Simulation summary

zinc-blende BP [F-43m], -2.4% biaxial strain in the (111) plane
functional: r2SCAN
lattice parameter along the a axis: 4.466 Å
volumetric mass density: 3.116 g/cc
average nearest-neighbor distance: 1.926 Å
d_min(B–first shell): 1.926 Å
distance from boron to the furthest atom in its first coordination sphere: 1.958 Å
strain perpendicular to the (111) plane: 0.437 %
experimental value: unstrained BP (sphalerite, F-43m): density 2.9 g/cm³ (low-temperature form); unstrained BP (zinc blende, F-43m): a = 4.537 Å